formula, symmetry, case, functional, remark, result, experimental value
Ti2Nb2N3, C2/m, -, HSE06, -, N(E) within ~0.2 eV of EF 0.365 states/eV per atom, -
TaV5W2, I4/mmm, -, rMS-RPBEl, -, volume per atom 14.5 Å^3/atom, -
PbSn, Pmna, -, PBEsol, -, calculated bandgap 0.00 eV, -
Sr3CaPb2Sn2O12, P1, -, r²SCAN, -, orientationally averaged effective hole mass (harmonic average) 2.700 m_e; maximum phonon frequency at Γ (simulation cell) 669.7 cm-1; ΔE_mix vs. P21/c Sr2PbSnO6 and P21/c Ca2PbSnO6 6.440 meV per atom, -
Mg2ZnO3, Immm, +0.8% [001] uniaxial strain, rigid-ion Morse (force field), -, volume per atom 9.4 Å^3/atom, -
Fe2Pd4CuPt, Cmmm, external pressure of 16 GPa, PBEsol, -, volume per atom 12.8 Å^3/atom, -
LiIBr2, P6_3/mmc, -, rev-vdW-DF2, -, single-crystal elastic constant C44 -4.59 GPa, -
CoMn3Ni4, P4/mmm, -, LDA, not the ground state, magnetic moment per atom 0.85 μB per atom, -
Sr2ScAgO4, P4/mmm, -, r²SCAN, -, volume per atom 16.9 Å^3/atom, -
MnRh2In, R-3m, -, r²SCAN+rVV10, -, magnetic moment per atom 0.00 μB per atom, -
Pd6CuAu2Zn3, Cmmm, -, AM05, doubtful: it includes the strain energy of another functional's geometry, heat of formation -0.36 eV per atom, -
K2NbSbO6, Fm-3m, -, mBJ, -, calculated bandgap 3.23 eV, -
Zr2BiSb, R3m, -1.5% uniaxial strain along [0001], HISS, -, calculated bandgap 0.00 eV, -
MgP4, P21/c, at 2.5 GPa, M06-HF, -, calculated bandgap 5.05 eV, -
TaSbO5, P4/n, -, r²SCAN+D3(BJ), -, volume per atom 13.2 Å^3/atom, -
SrMg2SnSi, I4mm, -, r²SCAN, without LO-TO splitting, highest-frequency Γ mode without LO–TO splitting 313 cm-1, -
HfTaWMo, Pmmm, lattice fixed to that of TiTaWMo, r²SCAN, -, lowest zone-center optical phonon frequency (negative if imaginary) 129.8 cm-1; EPC constant λ 0.779; electronic mean free path ℓ at room temperature 5.113 nm, -
Ca4Cu3AuGa2, Cm, -, r²SCAN+D4+SOC, -, N(E) within ~0.4 eV of EF 0.467 states/eV per atom; ΔE_mix vs. Immm Ca2Cu2Ga and Immm Ca2Au2Ga -10.83 meV per atom, -
MgY2SiN4, I-42m, -, PBEsol, -, single-crystal elastic constant C13 116.2 GPa; single-crystal elastic constant C33 117.2 GPa; single-crystal elastic constant C44 44.50 GPa; VRH Poisson's ratio 0.383; aggregate compressional wave velocity VP 6.247 km/s; polycrystalline transverse sound velocity 2.721 km/s, -
Sc4RuAg3, P4/mmm, -, HSE06, -, lowest zone-center optical phonon frequency (negative if imaginary) 63.66 cm-1, -
Sc2NiPd, P4/mmm, -, PBEsol, -, volume per atom 16.3 Å^3/atom, -
RbLi2BN2, I4/mmm, -, r²SCAN, -, volumetric mass density 3.072 g cm⁻³; average nearest-neighbour interatomic distance 1.893 Å; a-axis lattice constant 4.059 Å; c 9.068 Å; avg. NN distance at the Rb site (22 neighbors) 3.070 Å, -
Ir2AgZn4, Cmmm, -, r²SCAN, -, calculated bandgap 0.00 eV, -
PtAu2Cu4, I4/mmm, -, r²SCAN, -, electrical resistivity at 300 K 6.0 μΩ cm, -
Sr2CuO3, Immm, -, rMS-RPBEl, -, N(E) within ~0.2 eV of EF 0.118 states/eV per atom, -
Sc4GaAs5, Imm2, on the lattice of In4GaAs5, PET-OMat-S (machine-learned potential), without LO-TO splitting, highest-frequency Γ mode without LO–TO splitting 265 cm-1, -
PbCdSn2Se4, C2/m, -, r²SCAN+rVV10, -, volume per atom 26.5 Å^3/atom, -
C40 CrSi2, P6222, -, HSE06, -, calculated bandgap 1.40 eV, band gap = 0.3 eV (approximate value)
Zr3Ta3SiAs2, P-62m, -, r²SCAN, -, volumetric mass density 10.20 g cm⁻³; average nearest-neighbour interatomic distance 2.688 Å; a-axis lattice constant 7.127 Å; c 3.680 Å; avg. NN distance at the Ta site (12 neighbors) 2.945 Å, -
MoPt2Ni2, C2/m, -, r²SCAN, -, calculated bandgap 0.00 eV, -
AlBP2, P-4m2, external pressure of 4 GPa, HSE06, -, calculated lowest direct bandgap 1.481 eV, -
BaSrCa2Sb2, I4mm, -, vdW-DF2, doubtful: the gap is so narrow that the bands may be crossed or inverted, calculated bandgap 0.12 eV, -